Simulation summary

DFT (PBE) predicts that a (11-20) slab of rhombohedral Al3B2P2As3 [R3m, #160] (3.7 Å thick film) has an EA of 3.94 eV.
HSE06 hybrid DFT gives a (11-20) slab of trigonal InGaSb2 [P3m1, #156] (6.7 Å thick film) an EA of 4.24 eV.
BLYP predicts that a (0 1 0) slab of monoclinic FeTeS [P2_1/c, #14] (11.8 Å thick film) (remark: doubtful) has an EA of 4.39 eV.
optB88-vdW gives a slab model of the (10-10) surface of Al5GaN6 (t_film ≈ 9 Å, surface ∥ parent {11-20}_hex, Sc replacing the outermost Al) an EA of 1.96 eV.
DFT (PBEsol) predicts that a (11-20) slab of rhombohedral InAlN2 [R3m, #160] (5.0 Å thick film) has an EA of 4.43 eV.
DFT (PBEsol) gives a (1 0 0) slab of γ-P3N5 (5.2 Å thick film) an EA of 4.69 eV.
rev-vdW-DF2 gives a (0 0 1) slab of monoclinic FePtSi2 [P2_1, #4] (4.7 Å thick film) (remark: doubtful) an EA of 5.20 eV.
DFT (PBEsol) predicts that a (1 1 0) slab of cubic InN (3.5 Å thick film) has an EA of 4.35 eV. Experimentally, InN (P63mc) has an electron affinity of 5.8 eV (approximate value).
DFT-LDA predicts that a two-dimensional crystal of Sn2Ge2SeS3 (remark: doubtful) has an EA of 4.20 eV.
PBE+D3 gives a sheet of InGaSSe [R3m] (1 layer) (remark: doubtful) an EA of 3.83 eV.
DFT (PBEsol) gives the (11-20) surface of ilmenite-type MgGeO3 [R-3] (7.4 Å film) an EA of 4.40 eV.
DFT-LDA gives a (1 0 0) slab of tetragonal In3P2Sb [I-4m2, #119] (10.8 Å thick film) an EA of 4.39 eV.
DFT (PBE) gives a (11-20) slab of trigonal Al2PAs [P3m1, #156] (7.9 Å thick film) an EA of 3.93 eV.
HSE06@PBE predicts that a (0 0 1) slab of cubic RuSe2 [Pa-3, #205] (8.9 Å thick film) has an EA of 4.14 eV.
HSE06 hybrid DFT gives a two-dimensional crystal of TiMoTe2Se2 an EA of 5.02 eV.
DFT (PBE) gives a (11-20) slab of rhombohedral Zr2IrAuSn2 [R3m, #160] (4.5 Å thick film) an EA of 3.94 eV.